DFT results

Calculations on gaseous ZrCl2(OtBu) (name: (tert-butoxo)dichlorozirconium) with ωB97M-V without VV10//ωB97X-D3(BJ) yield a dipole moment of 3.84 D.
Calculations on the N_O defect in HfO₂ (space group Pca2₁, No. 29) (charge 0, spin 1/2, on the O site with 3 Hf at a mean 2.10 Å, about C1 symmetry, nucleus: O with 4 Hf at 2.13 to 2.24 Å, 2.78 Å from the atom with the most spin) with r2SCAN on HSE06 geometries (remark: the electron may be partly the host's own; in a test radical the isotropic part was over 25% off the all-electron value) yield an isotropic ¹⁷O HFCC of -11.9 MHz and an anisotropic ¹⁷O hyperfine coupling constant b (A∥ = a + 2b) of -4.56 MHz.
With binary-encounter-Bethe (BEB) theory on Hartree-Fock orbitals with an ωB97M-V threshold, we obtain for gaseous MoCl2(NCMe) (name: (acetonitrile)dichloromolybdenum) (remark: not checked against measurements; Hartree-Fock's electronic state may differ from DFT's) an electron-impact ionization rate constant (Maxwellian EEDF, Te = 2 eV) of 3.2e-16 m³/s, an electron-impact ionization rate constant (Maxwellian EEDF, Te = 3 eV) of 2.8e-15 m³/s, an electron-impact ionization rate constant (Maxwellian EEDF, Te = 5 eV) of 1.9e-14 m³/s and an electron-impact ionization rate constant (Maxwellian EEDF, Te = 10 eV) of 1.1e-13 m³/s.
Calculations on a Cl atom (bonded to Si, and to Ru of the surface) of intact adsorbed SiCl2 on bare Ru(0001) surface (at a coverage of 0.99/nm²) with RPBE ΔSCF on r2SCAN+rVV10 geometries (remark: not checked against measurements; at best metastable, as a reacted form is lower) yield a Cl 2p3/2 core-electron binding energy shift (ΔCEBE) relative to Cl bound to Si in an isolated SiCl₂ molecule once the adsorbate-free substrate's work function is added of -2.43 eV.